Simulation summary

| formula | symmetry | system | method | remark | result | measured |
|---|---|---|---|---|---|---|
| SnCd2S2Se | I4mm | -0.75% biaxial strain in the (110) plane | SevenNet-0 (machine-learned potential) | doubtful: it relaxed to a cell whose proportions differ from the given one's by over 8% | energy relative to the unstrained cell 0.601 meV/atom; mean in-plane stress, positive in tension -0.537 GPa | - |
| cubic double perovskite Sr$_{2}$AlNbO$_{6}$ | - | - | r2SCAN | - | volume 11.8 Å³ per atom | - |
| CS$_{2}$ | P4$_{2}$/mnm, No. 136 | - | vdW-DF2 | - | elastic constant C11 7.37 GPa; elastic constant C12 7.40 GPa; elastic constant C13 8.58 GPa; elastic constant C33 12.10 GPa; elastic constant C44 3.40 GPa | - |
| Ta$_{4}$VW | C2/m, No. 12 | under +2.25% shear between [010] and [001] | LDA | - | density of states within about 0.2 eV of the Fermi level 1.241 states/eV per atom | - |
| IrRhGe$_{4}$ | P4/mmm, No. 123 | - | MS-B86bl | - | volume 17.1 Å³ per atom | - |
| Ti3MoRu3Co | P4mm | +3% biaxial strain in the (100) plane, other dimensions held | PBEsol | - | density of states within about 0.2 eV of the Fermi level 0.609 states/eV per atom; spin polarisation near the Fermi level -6.31 %; largest spin moment on one atom 1.377 μB; energy relative to the unstrained cell 39.70 meV/atom; mean in-plane stress, positive in tension 14.24 GPa | - |
| PbGe3Se6 | Pm | - | r²SCAN+rVV10 | - | density of states within about 0.2 eV of the Fermi level 0.322 states/eV per atom | - |
| Al2TiO5 | Pnnm | - | PBEsol | - | volume 11.7 Å³ per atom | - |
| KTlO | C2/m, No. 12 | -3.6% strain along [010], no Poisson relaxation | WC | - | hole mass (harmonic mean over directions) 1.494 m_e; energy relative to the unstrained cell 5.869 meV/atom; uniaxial stress, positive in tension -2.343 GPa | - |
| CoB | P63/mmc | - | MACE-MPA-0 (machine-learned potential) | - | energy of formation -0.26 eV per atom | - |
| CuZn$_{2}$AlTe$_{4}$ | C2, No. 5 | - | optB86b-vdW | doubtful: it includes the strain energy of another functional's geometry | energy relative to the I-42m order 0.709 meV/atom | - |
| MgCd$_{2}$HgS$_{4}$ | I$\bar{4}$2m, No. 121 | - | PET-OMat-S (machine-learned potential) | - | energy of formation -0.71 eV per atom | - |
| IrCoZn6 | Pmm2 | - | HISS | - | density of states within about 0.2 eV of the Fermi level 0.319 states/eV per atom | - |
| Zr$_{2}$HfPdSi$_{4}$ | Pm, No. 6 | - | r2SCAN | - | lattice constant a 5.158 Å; lattice constant b 3.729 Å; lattice constant c 7.144 Å; density 7.005 g/cm³; mean distance to the nearest neighbour 2.537 Å; β of the conventional cell 90.47 ° | - |
| ScGaO$_{3}$ | Pmn2$_{1}$, No. 31 | - | MACE-MPA-0+D3(BJ) (machine-learned potential) | - | energy of formation -2.70 eV per atom | - |
| CrPt$_{3}$ | P6$_{3}$/mmc, No. 194 | - | WC | - | net moment 0.59 μB per atom | CrPt3 (Cu3Au type, Pm-3m): saturation moment per atom = 0.545 μB (0 K, ordered state) |